tetragonal Ti$_2$Si (101) surface (I4/mcm, no. 140)
functional: PBEsol
surface energy: 2.35 J/m²

Sc4V23NiGe24 (C2)
functional: r²SCAN
largest atomic moment: 0.65 μB
magnetisation: 0.00 T
size of the spin polarisation at Fermi level: 4 %

orthorhombic La$_2$Pd$_4$Al$_3$ (Cmce, no. 64)
functional: r²SCAN
volume: 19.3 Å³ per atom

rhombohedral Au$_8$Sc$_7$CrS$_{16}$ (R$\bar{3}$m, no. 166)
functional: r²SCANh
density: 5.72 g/cm³
energy above competing phases: 28 meV/atom

triclinic Sc$_2$Zr$_5$O$_{13}$ (P$\bar{1}$, no. 2)
functional: r²SCAN
bulk modulus: 212 GPa

AuSbS (Pnma)
functional: r²SCAN
net moment: 0.00 μB per atom

monoclinic Pt$_6$Si$_5$ (001) surface (P2$_1$/m, no. 11), slab: large
functional: RPBE
adsorption energy of H by RPBE: -0.428 eV

diamond cubic Sn
functional: r²SCAN+rVV10
shear modulus: 25 GPa
Young's modulus: 64 GPa
experimental value: Sn (I41/amd): shear modulus 20.8 GPa (polycrystal, rolled), Young's modulus 53.94 GPa (polycrystal, 298 K)

monoclinic LaP$_5$ (P2$_1$/m, no. 11)
functional: HSE06
calculated least direct gap: 1.34 eV
calculated band gap with spin-orbit coupling: 0.44 eV

monoclinic La$_{24}$LuIn$_7$O$_{48}$ (Cm, no. 8)
functional: r²SCANh
net moment: 0.00 μB per atom

UB12 (Fm-3m), (211) surface
functional: r²SCAN+rVV10
surface energy: 3.51 J/m²

orthorhombic MnCoB (113) surface (Fmmm, no. 69)
functional: r²SCAN
surface energy: 2.32 J/m²

orthorhombic Pr$_2$Rh$_5$Sn$_4$ (Fmmm, no. 69)
functional: r²SCAN
volume: 21.3 Å³ per atom

tetragonal LiCo$_2$Ni$_5$ (P4/mmm, no. 123)
functional: r²SCAN
shear modulus: 86 GPa
Young's modulus: 222 GPa

rhombohedral LiCo$_4$O$_8$ (0001) surface (R$\bar{3}$m, no. 166)
functional: r²SCAN
ionization potential: 5.79 eV

Zn2V4O9 (P-1), (112) surface
functional: r²SCAN+U+rVV10
surface energy: 1.44 J/m²

BaSn2O3 (C2/c)
functional: HSE06
volume: 21.0 Å³ per atom

Zr10Ga3Sb3 (P-62m)
functional: r²SCAN+rVV10
shear modulus: 66 GPa
Young's modulus: 167 GPa

triclinic RuIrSb$_4$C$_6$O$_6$F$_{26}$ (P1, no. 1)
functional: r²SCAN+rVV10
shear modulus: 6 GPa
Young's modulus: 16 GPa

full-Heusler Rh$_2$MnGe
functional: r²SCAN
density: 10.06 g/cm³
energy above competing phases: -15 meV/atom
cohesive energy: 5.07 eV/atom
states at Fermi level: 0.27 per eV per atom

tetragonal ordered Mg$_{0.5}$Cd$_{0.5}$SnP$_2$ (I$\bar{4}$, no. 82)
functional: the study of doping limits (r²SCAN, against HSE06's band edges)
p-type doping limit above the valence-band top: 0.50 eV
n-type doping limit below the conduction-band bottom: -0.06 eV

cubic Zr$_3$Cd$_3$N (110) surface (Fd$\bar{3}$m, no. 227)
functional: r²SCAN+rVV10
surface energy: 1.72 J/m²

orthorhombic SrZrO$_3$ (Pnma, no. 62)
functional: HSE06
calculated least direct gap: 5.34 eV
calculated band gap with spin-orbit coupling: 5.31 eV

wurtzite GaAs (P63mc)
functional: RPA on RPBE's orbitals, for r²SCAN+rVV10's lowest face
surface energy by the RPA: 0.76 J/m²